Calculated properties

magnesium tantalum nitride Mg₂TaN₃ in Cmc2₁, no. 36 by DFT-r2SCAN -> formation energy -1.27 eV per atom
tetragonal Zr₃GeO₈(001) with a trigonal Ge₂As₂Te₅(0001) overlayer by r²SCAN+rVV10 -> work of separation 0.359 J/m², shortest distance across 3.13 Å, interface dipole -0.347 eV